Simulation summary

clean Mo(110), C atom (bonded to 4 C; one of 2 alike) of intact adsorbed 2,2,6,6-tetramethyl-3,5-heptanedione (enol), coverage 0.65 per nm² by RPBE ΔSCF on r2SCAN+rVV10 geometries (remark: its lab check passed, but had no case like this) -> BE(C 1s) relative to the Fermi edge with single-line experimental calibration 285.49 eV
hydroxylated monoclinic HfO2(-111), with 2.3 terminal OH and 2.3 bridging OH per nm², C atom (bonded to H and C, and to Hf of the surface) of intact adsorbed C2H2, coverage 0.76 per nm² by PBEsol ΔSCF on r2SCAN+rVV10 geometries (remark: its lab check passed, but had no case like this; a bond of the surface opens) -> C 1s binding energy (referenced to the vacuum level of the adsorbate-free surface, calibrated to one measured line) 287.83 eV
bare β-Si3N4(0001), C atom (bonded to O and Co, and to N of the surface; one of 2 alike) of intact adsorbed dicobalt hexacarbonyl tert-butylacetylene, coverage 0.67 per nm² by HSE06 ΔSCF on r2SCAN+rVV10 geometries (remark: its lab check passed, but had no case like this; the surface is metastable, as it has a lower form; partly dissociated, with a bond stretched by over 18%; at best metastable, as a reacted form is lower; a bond of the surface opens; less sure, as electrons probably drifted into a level that the hole pulls down) -> C 1s binding energy (referenced to the vacuum level of the adsorbate-free surface, calibrated to one measured line) 292.31 eV
bare, unpassivated amorphous Al₂O₃, C atom (in CH3O; bonded to 3 H and O) of reacted MeOH (split into CH3O (on Al) and H (on O)), coverage 0.90 per nm² by HSE06 ΔSCF on r2SCAN+rVV10 geometries (remark: one small patch, and a learned potential made the glass; other products may be lower) -> C 1s binding energy (referenced to the vacuum level of the adsorbate-free surface, calibrated to one measured line) 291.77 eV
hydroxylated wurtzite ZnO(0001), with 5.6 bridging OH per nm², C atom (in C2H7OSn; bonded to 3 H and Sn; one of 2 alike) of the adsorbed product of the step O-SnMe3* + H2O → O-SnMe2(OH)* + CH4 (earlier: SnMe4 binds at O-H and loses Me as CH4), coverage 0.92 per nm² by r2SCAN ΔSCF on r2SCAN+rVV10 geometries (remark: its lab check passed, but had no case like this; the slab has an unscreened polarization field; the slab's own field lowers the top's lines by roughly 0.2 eV against the substrate's; the product may have lower forms) -> C 1s binding energy (referenced to the vacuum level of the adsorbate-free surface, calibrated to one measured line) 287.95 eV
α-cristobalite SiO₂(101) surface with 4.9 single silanol groups per nm², C atom (in C4H12NO3Si; bonded to 3 H and N; one of 2 alike) of the adsorbed product of the step O-SiMe2(NMe2)* + O3 → O-SiMe(NMe2)(OOOMe)* (earlier: SiMe2(NMe2)2 binds at O-H and loses NMe2 as HNMe2), coverage 0.61 per nm² by PBEsol ΔSCF on r2SCAN+rVV10 geometries (remark: its lab check passed, but had no case like this; the product may have lower forms) -> C 1s binding energy (referenced to the vacuum level of the adsorbate-free surface, calibrated to one measured line) 291.02 eV
diamond(100)-2×1, clean, symmetric-dimer model, surface C atom (bonded to 3 C, and to Si of the adsorbate; 0.1 Å above the adsorbate-free surface's top heavy atom) beside reacted SiH4 (split into SiH3 (on C) and H (on C)), coverage 0.99 per nm² by HSE06 ΔSCF on r2SCAN+rVV10 geometries (remark: its lab check passed, but had no case like this; other products may be lower) -> C 1s binding energy (referenced to the vacuum level of the adsorbate-free surface, calibrated to one measured line) 290.22 eV, C 1s core-level shift with respect to the substrate line -0.78 eV
clean (-111) face of ZrO₂ in the monoclinic phase, C atom (bonded to O, and to Zr of the surface) of intact adsorbed CO, coverage 0.75 per nm² by PBEsol ΔSCF on r2SCAN+rVV10 geometries (remark: its lab check passed, but had no case like this; less sure, as electrons probably drifted into a level that the hole pulls down) -> C 1s binding energy (referenced to the vacuum level of the adsorbate-free surface, calibrated to one measured line) 293.56 eV
dimerized Si(100) (2×1) fully covered by NH₂/H pairs, one per dimer, with the NH₂ groups in line along one side of the row, C atom (bonded to 2 H, C and Ga; one of 3 alike) of intact adsorbed GaEt3, coverage 0.85 per nm² by r2SCAN ΔSCF on r2SCAN+rVV10 geometries (remark: its lab check passed, but had no case like this) -> C 1s binding energy (referenced to the vacuum level of the adsorbate-free surface, calibrated to one measured line) 287.43 eV
clean Ta(110), C atom (in CH3; bonded to 3 H, and to 3 Ta of the surface; one of 2 alike) of reacted InMe3 (split into CH3In (on Ta) and 2 × CH3 (on Ta)), coverage 0.81 per nm² by r2SCAN ΔSCF on r2SCAN+rVV10 geometries (remark: its lab check passed, but had no case like this; other products may be lower) -> BE(C 1s) relative to the Fermi edge with single-line experimental calibration 284.13 eV
Ru(0001), with a full layer of H in fcc hollows, C atom (in a molecule with no bond to the surface; bonded to 3 H and Si; one of 2 alike) of intact adsorbed SiMe2(NMe2)2, coverage 0.99 per nm² by RPBE ΔSCF on r2SCAN+rVV10 geometries (remark: its lab check passed, but had no case like this; at best metastable, as a reacted form is lower; the hole is probably overscreened in this small cell; a charge-transfer final state, so the main line may lie higher) -> BE(C 1s) relative to the Fermi edge with single-line experimental calibration 284.64 eV
structurally distorted (100)-oriented cubic TaN with a bare surface, C atom (bonded to H, 2 C and Mg, and to Ta of the surface; C-C 1.57 to 1.63 Å, C-Mg 2.20 Å, C-surface Ta 2.38 Å; one of 2 alike) of intact adsorbed MgCp2, coverage 0.65 per nm² by r2SCAN ΔSCF on r2SCAN+rVV10 geometries (remark: its lab check passed, but had no case like this; the thin slab distorts; the surface is metastable, as it has a lower form; partly dissociated, with a bond stretched by over 18%; the slab is probably too thin, so it may be 0.4 eV off) -> BE(C 1s) relative to the Fermi edge with single-line experimental calibration 284.18 eV
clean Cu(100), C atom (in C2H6Al; bonded to 3 H and Al) of the adsorbed product of the step AlMe3 → AlMe2* + Me*, coverage 0.99 per nm² by r2SCAN ΔSCF on r2SCAN+rVV10 geometries (remark: its lab check passed, but had no case like this; the product may have lower forms) -> BE(C 1s) relative to the Fermi edge with single-line experimental calibration 283.28 eV
bare MgO(100) surface, C atom (in a molecule with no bond to the surface; bonded to 3 H and Si; one of 6 alike) of intact adsorbed SiMe3(NHSiMe3), coverage 0.71 per nm² by HSE06 ΔSCF on r2SCAN+rVV10 geometries (remark: its lab check passed, but had no case like this) -> C 1s binding energy (referenced to the vacuum level of the adsorbate-free surface, calibrated to one measured line) 288.84 eV
clean Al(111), C atom (in C6H5CoO; bonded to O and Co) of the adsorbed product of the step CoCp(CO)2 → Co(C5H5)(CO)* + CO*, coverage 0.91 per nm² by r2SCAN ΔSCF on r2SCAN+rVV10 geometries (remark: its lab check passed, but had no case like this; the product may have lower forms) -> BE(C 1s) relative to the Fermi edge with single-line experimental calibration 286.38 eV
clean Co(0001), C atom (bonded to 3 H and S) of intact adsorbed MeSO3H, coverage 1.19 per nm² by RPBE ΔSCF on r2SCAN+rVV10 geometries (remark: its lab check passed, but had no case like this; at best metastable, as a reacted form is lower) -> BE(C 1s) relative to the Fermi edge with single-line experimental calibration 285.62 eV
bare Pd(111), C atom (bonded to H, 2 C and Ru; C-C 1.43 to 1.44 Å, C-Ru 2.17 Å; one of 3 alike) of intact adsorbed Ru(EtCp)2, coverage 0.95 per nm² by RPBE ΔSCF on r2SCAN+rVV10 geometries (remark: its lab check passed, but had no case like this; partly dissociated, with a bond stretched by over 18%) -> BE(C 1s) relative to the Fermi edge with single-line experimental calibration 284.51 eV
hydroxylated hexagonal La2O3(0001), with 10.0 OH per nm², C atom (in C2H3O2; bonded to 3 H and C) of reacted acetic acid (split into C2H3O2 (on La) and H (on O)), coverage 0.83 per nm² by r2SCAN ΔSCF on r2SCAN+rVV10 geometries (remark: its lab check passed, but had no case like this; one of several forms of this termination; the surface is metastable, as it has a lower form; other products may be lower; a little less sure, as it converged slowly) -> C 1s binding energy (referenced to the vacuum level of the adsorbate-free surface, calibrated to one measured line) 289.42 eV
bare TiN(100), C atom (in C11H10Co2O5; bonded to O and Co; one of 4 alike) of the adsorbed product of the step CCTBA → CO* + C11H10Co2O5* (CCTBA dissociates at its Co-C bond), coverage 0.86 per nm² by r2SCAN ΔSCF on r2SCAN+rVV10 geometries (remark: its lab check passed, but had no case like this; the product may have lower forms) -> BE(C 1s) relative to the Fermi edge with single-line experimental calibration 286.09 eV